Simulation summary

When Hf on Si's site in 3C-SiC (F-43m) (neutral, 1e20 defects/cm³) is calculated with PBEsol (partly with r²SCAN force constants) + T-matrix and Boltzmann transport (remark: the same calculation in r2SCAN missed its lab check; from a small supercell, whose images affect the defect strongly), the κ_ph at T = 200 K is 190 W/mK, the κ_ph at T = 400 K is 133 W/mK and the κ_ph at T = 600 K is 100 W/mK.